First-principles data

Within LDA, the (11-20) face of C2GaV (space group R3m, rhombohedral) (6.6 Å slab) is found to have a CBM depth below vacuum of 4.2 eV.
Within PBEsol, C3Ta2V (space group Immm, orthorhombic) is found to have a volume per atom of 10 Å³ per atom.
Within LDA, the (10-10) face of CN2Zr3 (space group P-3m1, trigonal) (5.6 Å slab) is found to have a vacuum work function of 3.9 eV.
Within PBEsol, the (010) surface of orthorhombic BaCl2 (space group Pnma) (4.7 Å film) is found to have a CBM depth below vacuum of 2.1 eV.
Within PBEsol, the (110) face of β-O7V2Zn2 (5.0 Å slab) is found to have an ionization potential of 7.7 eV.
Within PBE, the (11-20) face of As2Ga2InSb (space group P3m1, trigonal) (4.3 Å slab) is found to have a CBM depth below vacuum of 3.8 eV.
Within PBE+D3(BJ), S4TaW (space group Cm, monoclinic) is found to have an average layer spacing d_avg of 5.916 Å.
Within r²SCAN+rVV10, an oxygen atom occupying a carbon lattice site (O_C) (next to 2 Ta and 4 W) in C4TaW3 (space group Pmm2, orthorhombic) (substitution level 1/16) is found to have a DOS near E_F (about ±0.4 eV) of 0.220 states/eV per atom.